Simulation summary

(101̄0) AuTi₃N₂ surface (P6₃/mmc) by PET-MAD -> adsorption energy of whole H2O by a learned potential, which relaxed the structures -1.21 eV
Ir2Mo3O12 (P213), (210) surface by PET-MAD -> adsorption energy of whole H2O by a learned potential, which relaxed the structures -0.81 eV
(001) Sc₃SiB₆ surface (Pmma) by PET-MAD -> adsorption energy of whole H2O by a learned potential, which relaxed the structures -0.54 eV
(001) Bi₂₆MnThAsSe₁₈S₂ surface (P1) by PET-MAD -> adsorption energy of whole H2O by a learned potential, which relaxed the structures -0.08 eV